Calculated properties

formula, theory, remark, result
CH2C(CH)CH2* + O* → CH2C(C)CH2* + OH* on Ru(0001), harmonic transition-state theory on RPBE//rev-vdW-DF2, -, "base-10 logarithm of the per-site forward rate constant in s⁻¹ at 200 °C and unit coverages -1.3; base-10 logarithm of the per-site forward rate constant in s⁻¹ at 300 °C and unit coverages 1.3; base-10 logarithm of the per-site forward rate constant in s⁻¹ at 400 °C and unit coverages 3.1; lg(k_rev/s⁻¹) at 300 °C, site-normalised, unit coverages 4.3"
Mo(CO)(NO)* → Mo(NO)* + CO* on Mo(110), harmonic transition-state theory on optB88-vdW//rev-vdW-DF2, the same calculation in rev-vdW-DF2 missed its lab check on barriers, log10 k_f(200 °C) in s⁻¹ -0.4; log10 k_f(300 °C) in s⁻¹ 1.9; log10 k_f(400 °C) in s⁻¹ 3.5